DFT results

compound & symmetry & case & theory & remark & result \\
\hline
Ti & No. 194 & S interstitial migration, direction of minimum diffusion coefficient: [001] & r2SCAN + harmonic transition-state theory & not checked against measurements & log10 diffusivity (m²/s, T = 100 °C) -26.4; log10 diffusivity (m²/s, T = 400 °C) -17.2; log10 diffusivity (m²/s, T = 800 °C) -12.9; effective activation energy of diffusivity, −k_B d(ln D)/d(1/T), at 400 °C 1.54 eV; common logarithm of the diffusion frequency factor D₀ in m²/s at 400 °C -5.7 \\
MoSi2 & I4/mmm & P migration by the interstitial mechanism, on the way P takes a site of Si and pushes that atom out, in the slowest direction, within the (001) plane & r2SCAN + harmonic transition-state theory & not checked against measurements; most of the impurity would be trapped at vacancies, so a measured diffusivity would be lower & log10 diffusivity (m²/s, T = 100 °C) -25.6; log10 diffusivity (m²/s, T = 400 °C) -17.2; log10 diffusivity (m²/s, T = 800 °C) -13.3; effective activation energy of diffusivity, −k_B d(ln D)/d(1/T), at 400 °C 1.40 eV; common logarithm of the diffusion frequency factor D₀ in m²/s at 400 °C -6.7 \\
Ta & No. 136 & C interstitial migration, along the fastest diffusion direction, nearly isotropic & r2SCAN+rVV10 + harmonic transition-state theory on rescaled r2SCAN geometries and vibrations & the same calculation in r2SCAN missed its lab check on diffusivities & log10 diffusivity (m²/s, T = 100 °C) -20.1; log10 diffusivity (m²/s, T = 400 °C) -13.7; log10 diffusivity (m²/s, T = 800 °C) -10.8; effective activation energy of diffusivity, −k_B d(ln D)/d(1/T), at 400 °C 1.05 eV; common logarithm of the diffusion frequency factor D₀ in m²/s at 400 °C -5.8 \\
excess sulfur atom in a-MoN & - & average over structural realizations, tunnelling omitted & PBEsol + harmonic transition-state theory on rescaled r2SCAN geometries and vibrations & not checked against measurements; a most stable site has a host atom moved to another place, and a lower one may have been missed; an unconverged hop may be higher; leaves out a cell with no converged saddle; for H in metallic glasses such barriers are mostly above the measured ones; a learned potential made the glass; may be off by several orders of magnitude & base-10 logarithm of the diffusivity in m²/s at 25 °C -66.9; base-10 logarithm of the diffusivity in m²/s at 100 °C -54.9; base-10 logarithm of the diffusivity in m²/s at 400 °C -33.6 \\
NbN & No. 187 & C interstitial migration, C replacing N at rest, the N atom expelled, D along [001] (slowest direction) & r2SCAN+rVV10 + harmonic transition-state theory on rescaled r2SCAN geometries and vibrations & not checked against measurements; most of the impurity would be trapped at vacancies, so a measured diffusivity would be lower & log10 diffusivity (m²/s, T = 100 °C) -45.5; log10 diffusivity (m²/s, T = 400 °C) -28.3; log10 diffusivity (m²/s, T = 800 °C) -20.4; effective activation energy of diffusivity, −k_B d(ln D)/d(1/T), at 400 °C 2.85 eV; common logarithm of the diffusion frequency factor D₀ in m²/s at 400 °C -7.0 \\
excess oxygen atom in a-TaC & - & average over structural realizations, tunnelling omitted & r2SCAN + harmonic transition-state theory & not checked against measurements; the glass itself settled at a site, which makes this unsure; a most stable site has a host atom moved to another place, and a lower one may have been missed; a site's energy may be too low, if the glass itself settled; for H in metallic glasses such barriers are mostly above the measured ones; a learned potential made the glass; may be off by several orders of magnitude & base-10 logarithm of the diffusivity in m²/s at 25 °C -66.5; base-10 logarithm of the diffusivity in m²/s at 100 °C -54.5; base-10 logarithm of the diffusivity in m²/s at 400 °C -33.2 \\
TiSi2 & No. 63 & He interstitial migration, direction of minimum diffusion coefficient: [010] & PBEsol + harmonic transition-state theory on rescaled r2SCAN geometries and vibrations & not checked against measurements; the barrier within one plane is at rougher settings; most of the impurity would be trapped at vacancies, so a measured diffusivity would be lower; reaching this path from the most stable site may cost more & log10 diffusivity (m²/s, T = 100 °C) -26.4; log10 diffusivity (m²/s, T = 400 °C) -16.7; log10 diffusivity (m²/s, T = 800 °C) -12.1; effective activation energy of diffusivity, −k_B d(ln D)/d(1/T), at 400 °C 1.63 eV; common logarithm of the diffusion frequency factor D₀ in m²/s at 400 °C -4.5 \\
excess carbon atom in a-Ta4N5 & - & average over structural realizations, tunnelling omitted & r2SCAN + harmonic transition-state theory & not checked against measurements; a most stable site has a host atom moved to another place, and a lower one may have been missed; an unconverged hop may be higher; a cell of the glass isn't fully settled; the settled glass's own saddles weren't calculated, which makes the barrier unsure; for H in metallic glasses such barriers are mostly above the measured ones; a learned potential made the glass; may be off by several orders of magnitude & base-10 logarithm of the diffusivity in m²/s at 25 °C -77.4; base-10 logarithm of the diffusivity in m²/s at 100 °C -63.2; base-10 logarithm of the diffusivity in m²/s at 400 °C -38.0 \\
WN & No. 221 & Ar interstitial migration, at the energy minimum Ar displaces one N atom and sits on its lattice site & RPBE + harmonic transition-state theory on rescaled r2SCAN geometries and vibrations & not checked against measurements; the lowest interstitial has a host atom off its site, which may take a high barrier to reach; in the undisturbed crystal it would dissolve less, bind to vacancies much more strongly and perhaps move faster; the small cell strains the interstitial, raising its energy; one saddle of the network is mostly a move of host atoms, with an assumed prefactor; a lower path may have been missed; most of the impurity would be trapped at vacancies, so a measured diffusivity would be lower; reaching this path from the most stable site may cost more & log10 diffusivity (m²/s, T = 100 °C) -52.5; log10 diffusivity (m²/s, T = 400 °C) -32.5; log10 diffusivity (m²/s, T = 800 °C) -23.3; effective activation energy of diffusivity, −k_B d(ln D)/d(1/T), at 400 °C 3.31 eV; common logarithm of the diffusion frequency factor D₀ in m²/s at 400 °C -7.7 \\
ZrSi2 & No. 63 & S interstitial migration, parallel to [100], the direction of highest diffusivity, at equilibrium S replaces one Si and pushes it off its site & RPBE + harmonic transition-state theory on rescaled r2SCAN geometries and vibrations & not checked against measurements; one saddle of the network is mostly a move of host atoms, with an assumed prefactor; most of the impurity would be trapped at vacancies, so a measured diffusivity would be lower & log10 diffusivity (m²/s, T = 100 °C) -19.9; log10 diffusivity (m²/s, T = 400 °C) -14.1; log10 diffusivity (m²/s, T = 800 °C) -11.4; effective activation energy of diffusivity, −k_B d(ln D)/d(1/T), at 400 °C 0.96 eV; common logarithm of the diffusion frequency factor D₀ in m²/s at 400 °C -6.9 \\
Ru & No. 194 & S interstitial migration, highest-D direction, (001) in-plane & r2SCAN + harmonic transition-state theory & not checked against measurements; the small cell strains the interstitial, raising its energy; the small cell strains the saddle, raising its energy; most of the impurity would be trapped at vacancies, so a measured diffusivity would be lower & log10 diffusivity (m²/s, T = 100 °C) -18.3; log10 diffusivity (m²/s, T = 400 °C) -12.9; log10 diffusivity (m²/s, T = 800 °C) -10.4; effective activation energy of diffusivity, −k_B d(ln D)/d(1/T), at 400 °C 0.90 eV; common logarithm of the diffusion frequency factor D₀ in m²/s at 400 °C -6.2 \\
excess carbon atom in a-Ta75Si25 & - & average over structural realizations, tunnelling omitted & PBEsol + harmonic transition-state theory on rescaled r2SCAN geometries and vibrations & not checked against measurements; the glass itself settled at a site, which makes this unsure; a most stable site has a host atom moved to another place, and a lower one may have been missed; for H in metallic glasses such barriers are mostly above the measured ones; a learned potential made the glass; may be off by several orders of magnitude & base-10 logarithm of the diffusivity in m²/s at 25 °C -50.0; base-10 logarithm of the diffusivity in m²/s at 100 °C -41.2; base-10 logarithm of the diffusivity in m²/s at 400 °C -25.7 \\
RuTi & No. 221 & O interstitial migration & PBEsol + harmonic transition-state theory on rescaled r2SCAN geometries and vibrations & not checked against measurements & log10 diffusivity (m²/s, T = 100 °C) -30.4; log10 diffusivity (m²/s, T = 400 °C) -19.7; log10 diffusivity (m²/s, T = 800 °C) -14.7; effective activation energy of diffusivity, −k_B d(ln D)/d(1/T), at 400 °C 1.79 eV; common logarithm of the diffusion frequency factor D₀ in m²/s at 400 °C -6.3 \\
AuAl2 & No. 225 & S interstitial migration, at the energy minimum S displaces one Au atom and sits on its lattice site & PBEsol + harmonic transition-state theory on rescaled r2SCAN geometries and vibrations & not checked against measurements; the lowest interstitial has a host atom off its site, which may take a high barrier to reach; in the undisturbed crystal it would dissolve less, bind to vacancies more strongly and perhaps move faster; most of the impurity would be trapped at vacancies, so a measured diffusivity would be lower & log10 diffusivity (m²/s, T = 100 °C) -15.2; log10 diffusivity (m²/s, T = 400 °C) -11.0; log10 diffusivity (m²/s, T = 800 °C) -9.1; effective activation energy of diffusivity, −k_B d(ln D)/d(1/T), at 400 °C 0.69 eV; common logarithm of the diffusion frequency factor D₀ in m²/s at 400 °C -5.8 \\
Pd & No. 225 & Ar interstitial migration, at the energy minimum Ar displaces one Pd atom and sits on its lattice site & RPBE + harmonic transition-state theory on rescaled r2SCAN geometries and vibrations & not checked against measurements; run without spin, though r2SCAN would give the crystal moments; the small cell strains the interstitial, raising its energy; the small cell strains the saddle, raising its energy; a lower path may have been missed; most of the impurity would be trapped at vacancies, so a measured diffusivity would be lower; reaching this path from the most stable site may cost more & log10 diffusivity (m²/s, T = 100 °C) -12.4; log10 diffusivity (m²/s, T = 400 °C) -10.3; log10 diffusivity (m²/s, T = 800 °C) -9.3; effective activation energy of diffusivity, −k_B d(ln D)/d(1/T), at 400 °C 0.35 eV; common logarithm of the diffusion frequency factor D₀ in m²/s at 400 °C -7.6 \\
Ti2N & No. 136 & Cl interstitial migration, Cl replacing N at rest, the N atom expelled, slowest in-plane direction of (001) & r2SCAN + harmonic transition-state theory & not checked against measurements; the lowest interstitial has a host atom off its site, which may take a high barrier to reach; in the undisturbed crystal it would dissolve less, bind to vacancies more strongly and perhaps move faster; one saddle of the network is mostly a move of host atoms, with an assumed prefactor; reaching this path from the most stable site may cost more & log10 diffusivity (m²/s, T = 100 °C) -44.2; log10 diffusivity (m²/s, T = 400 °C) -27.7; log10 diffusivity (m²/s, T = 800 °C) -20.0; effective activation energy of diffusivity, −k_B d(ln D)/d(1/T), at 400 °C 2.76 eV; common logarithm of the diffusion frequency factor D₀ in m²/s at 400 °C -7.1 \\